DFT results

According to r²SCAN, B<sub>5</sub>Ga<sub>2</sub>N<sub>6</sub>P in No. 160 (ε<sub>biax</sub> = +1% in the (0001) plane) has a volume of 8.4 Å³/atom.